Simulation summary

Within r²SCAN, a Zn atom (bonded to 4 O; 2.99 Å from the defect) at interstitial H (charge -1; as H on metal; nearest metals Zn at 1.5 Å, Ga at 2.5 Å, Ga at 2.7 Å, In at 2.9 Å and Ga at 3.0 Å) in amorphous InGaZnO4 quenched at 3 K/ps (remark: such values missed their lab check; a learned potential made the glass; usually not the lowest form at this charge; includes a lasting rearrangement of the glass) is found to have a quadrupole coupling C_Q of ⁶⁷Zn of 18.5 MHz and a field-gradient asymmetry η of 0.72.

Within LAK on r2SCAN geometries, a Zn atom (bonded to 4 O; to 3 O without the defect; 3.18 Å from the defect) at an O vacancy (charge 0; the missing O was bonded to 2 Ga and 1 Zn; nearest metals Ga at 1.4 Å, Ga at 1.4 Å, Zn at 2.1 Å, In at 3.1 Å and Zn at 3.2 Å) in amorphous In-Ga-Zn oxide (In:Ga:Zn = 1:1:2) (remark: such values missed their lab check; a learned potential made the glass) is found to have a quadrupole coupling C_Q of ⁶⁷Zn of -31.0 MHz.

A Zn atom (bonded to 3 O; to 5 O without the defect; 2.44 Å from the defect) at interstitial H (charge -1; as a hydroxyl; nearest metals Zn at 2.3 Å, Zn at 2.4 Å, Zn at 2.5 Å, Zn at 2.7 Å and Zn at 2.9 Å) in amorphous In-Zn oxide (In:Zn = 1:3) was studied in HSE06 on r2SCAN geometries (remark: such values missed their lab check; a learned potential made the glass; it may ionize in a larger cell; metals trap two of the electrons, and in HSE06 such forms are almost never as stable as charge +1; includes a lasting rearrangement of the glass), where its quadrupole coupling C_Q of ⁶⁷Zn equals 22.1 MHz.

Within LAK on r2SCAN geometries, a Zn atom (bonded to 4 O at 1.94 to 2.09 Å) in non-crystalline In–Ga–Zn oxide with [In]:[Ga]:[Zn] = 1:3:6 (sample 2, generated by quenching, no defect introduced) (remark: such values missed their lab check; a learned potential made the glass) is found to have a quadrupole coupling C_Q of ⁶⁷Zn of 38.3 MHz.

A Zn atom (bonded to 4 O; 3.41 Å from the defect) at interstitial H (charge -1; as a hydroxyl; nearest metals Zn at 2.4 Å, Zn at 2.4 Å, Zn at 2.6 Å, Zn at 2.6 Å and Zn at 3.3 Å) in gallium zinc oxide (amorphous, 1 Ga per 5 Zn) was studied in LAK on r2SCAN geometries (remark: such values missed their lab check; a learned potential made the glass; it may ionize in a larger cell; metals trap two of the electrons, and in HSE06 such forms are almost never as stable as charge +1; includes a lasting rearrangement of the glass), where its quadrupole coupling C_Q of ⁶⁷Zn equals 30.3 MHz.

Within r²SCAN, a Zn atom (bonded to 4 O; 3.91 Å from the defect) at an O vacancy holding one H (charge -1; as H on metal; the missing O was bonded to 3 In; nearest metals In at 2.1 Å, In at 2.1 Å, In at 2.3 Å, In at 3.5 Å and Zn at 3.5 Å) in amorphous In-Zn oxide (In:Zn = 1:5) (remark: such values missed their lab check; a learned potential made the glass; it may ionize in a larger cell; metals trap two of the electrons, and in HSE06 such forms are almost never as stable as charge +1) is found to have a quadrupole coupling C_Q of ⁶⁷Zn of -18.2 MHz and a field-gradient asymmetry η of 0.60.